DFT results

Task: estimate the MACE-MPA-0 (machine-learned potential) result for the (100) facet of TbNiSb2 in P4/nmm (8.6 Å thin film).
Answer: E_surf 0.72 J/m^2